Computed values

DFT (r2SCAN) run on Sr4GeTeI2 [P2/m, No. 10] finished: formation enthalpy = -1.58 eV/atom
DFT-PBEsol run on Cu3Zr2 [P4/nmm, No. 129] finished: formation enthalpy = -0.13 eV/atom
hybrid DFT (HSE06) run on Al3Ru2 [I4/mmm, No. 139] finished: formation enthalpy = -0.90 eV/atom
DFT-PBEsol run on ZnPb5MgTe7 [R3m, No. 160] finished: formation enthalpy = -0.25 eV/atom
DFT (r2SCAN) run on GaScN2 [C2/m] finished: formation enthalpy = -1.12 eV/atom
TPSS run on Zn4LaCa [F-43m, No. 216] (remark: doubtful: it includes the strain energy of another functional's geometry) finished: formation enthalpy = -0.26 eV/atom
DFT-PBEsol run on Al5In2As4Sb3 [R3m, No. 160] finished: formation enthalpy = -0.22 eV/atom
DFT-PBEsol run on Nb3Rh [Fm-3m] finished: formation enthalpy = -0.23 eV/atom
RPA@r2SCAN run on ordered SiSe0.5S1.5 [P-3m1, No. 164] finished: formation enthalpy = -0.66 eV/atom
optB88-vdW run on ordered Ga0.5Al0.5As0.75Sb0.25 [C2, No. 5] (remark: doubtful: it includes the strain energy of another functional's geometry) finished: formation enthalpy = -0.37 eV/atom
DFT (LDA) run on Sc2InYN4 [Cmmm] finished: formation enthalpy = -1.62 eV/atom
DFT (r2SCAN) run on FeLiO3 [R-3, No. 148] finished: formation enthalpy = -1.58 eV/atom
DFT (LDA) run on ordered CaCdSi0.5Ge0.5 [Imma, No. 74] finished: formation enthalpy = -0.43 eV/atom
rVV10 run on Sn3HfS6Te2 [P3m1, No. 156] finished: formation enthalpy = -0.60 eV/atom
optB86b-vdW run on ZnAu2SiSe2S2 [C2, No. 5] finished: formation enthalpy = -0.32 eV/atom
N12 run on ordered CdS0.2Se0.6Te0.2 [R3m, No. 160] (remark: doubtful: it includes the strain energy of another functional's geometry) finished: formation enthalpy = -0.33 eV/atom